Q: What does revTPSS give for Hf2ZrAl6 (P6/mmm)?
A: The volume per atom is 17.4 Å³ per atom.

Task: estimate the MS2 result for Bi2Mg2O7 (C2/m).
Answer: volume per atom 14.9 Å³ per atom

Task: estimate the r2SCAN result for InCa2KBr6 (R3).
Answer: ε(0) 10.0

Q: What does r2SCAN give for Ga5P4As (I-4m2)?
A: The volume per atom is 20.7 Å³ per atom.

Q: What does PBEsol give for HfZr3CN2 (Imm2)?
A: The lowest optical-branch frequency at the BZ center (negative for an imaginary mode) is 161.9 cm^-1, the electron-phonon coupling strength λ is 0.697 and the mean free path of electrons at 300 K is 3.125 nm.

Task: estimate the r2SCAN+D3(BJ) result for Nb3SeTe8 (C2/m) (applied [100]–[010] shear of +2.25%).
Answer: density of states N(E) averaged over approximately EF ± 0.4 eV 0.636 states/eV per atom, E(ε) − E(0) 0.524 meV per atom and shear stress 0.270 GPa

Task: estimate the LDA result for B4P3N (Imm2) (+3% biaxial strain in the (010) plane) (remark: doubtful: the gap is so narrow that the bands may be crossed or inverted).
Answer: calculated band-gap energy 0.10 eV

Q: What does HSE06 give for AlInPt2Cd4 (P-6m2)?
A: The lowest optical-branch frequency at the BZ center (negative for an imaginary mode) is 52.75 cm^-1.